DFT results

Q: What does r2SCAN ΔSCF on r2SCAN+rVV10 geometries give for a surface Ti atom (bonded to 8 Si, and to Cl of the adsorbate; 0.1 Å above the adsorbate-free surface's top heavy atom; one of 3 alike) beside reacted WCl6 (split into Cl3W (on Si and Ti) and 3 × Cl (on Ti)) on pristine (001) facet of C54-type TiSi2 (0.64 nm⁻² coverage) (remark: its lab check passed, but had no case like this; the thin slab distorts; the surface is metastable, as it has a lower form; other products may be lower)?
A: The core-level Ti 2p3/2 binding-energy shift (relative to the substrate's own line) is 0.89 eV, the initial-state part of the Ti 2p3/2 shift (relative to the substrate's own line) is 1.12 eV and the final-state (screening) part of the Ti 2p3/2 shift (relative to the substrate's own line) is -0.23 eV.